Calculated properties

1. α-CF4 (space group C2/c), +1.5% biaxial strain in the (001) plane, other dimensions held: HSE06+D3 average nearest-neighbor distance 1.326 Å, shortest C–neighbor distance in the first coordination shell 1.325 Å, longest C bond length in the first coordination shell 1.326 Å
2. trigonal Mo₂TiSe₃Te₃ (space group No. 156), on the lattice of Zr2TiSe3Te3: r2SCAN+rVV10 average nearest-neighbor distance 2.697 Å, mean distance between the molybdenum site and the 6 closest atoms 2.671 Å
3. rhombohedral Na₂Mn₃Cl₈ (space group No. 166), spins up-up-down: PBEsol average nearest-neighbor distance 2.551 Å
4. monoclinic Mg₂As₂O₇ (space group No. 12), on the lattice of Mg2Ta2O7: r2SCAN average nearest-neighbor distance 1.797 Å, mean distance between the arsenic site and the 5 closest atoms 1.887 Å
5. monoclinic KHCl₂ (space group No. 11), on the lattice of TlHCl2: rev-vdW-DF2 average nearest-neighbor distance 1.933 Å, mean distance between the potassium site and the 9 closest atoms 3.219 Å
6. Ag2SnS2Te (space group Cmc21), +1.5% uniaxial strain along [100], other dimensions held: HSE06 average nearest-neighbor distance 2.518 Å, shortest S–neighbor distance in the first coordination shell 2.383 Å, longest S bond length in the first coordination shell 2.597 Å
7. orthorhombic Al₄ZrGeS₁₀ (space group No. 38), +1% biaxial strain in the (100) plane, other dimensions held: r2SCAN average nearest-neighbor distance 2.381 Å, shortest Ge–neighbor distance in the first coordination shell 2.282 Å, longest Ge bond length in the first coordination shell 2.559 Å
8. HfZr2S3Te3 (space group Cm), +2.4% biaxial strain in the (001) plane, other dimensions held: r2SCAN+D3(BJ) average nearest-neighbor distance 2.661 Å, shortest S–neighbor distance in the first coordination shell 2.497 Å, longest S bond length in the first coordination shell 2.632 Å
9. cubic MnNi₁₅ (space group No. 221), on the lattice of MnFe15: r2SCAN (remark: doubtful: a control may not isolate what it is meant to, or may not be quite as described) average nearest-neighbor distance 2.444 Å, mean distance between the nickel site and the 8 closest atoms 2.468 Å
10. cubic ScIr₂Cd (space group No. 225), on the lattice of ScIr2In: r2SCAN average nearest-neighbor distance 2.783 Å, mean distance between the cadmium site and the 8 closest atoms 2.783 Å
11. trigonal ZrRuAs (space group No. 157), on the lattice of ZrRuP: r2SCAN average nearest-neighbor distance 2.549 Å, mean distance between the arsenic site and the 9 closest atoms 2.607 Å
12. zinc-blende BN, +2.4% shear strain between [110] and [001]: HSE06 average nearest-neighbor distance 1.542 Å, shortest N–neighbor distance in the first coordination shell 1.542 Å, longest N bond length in the first coordination shell 1.574 Å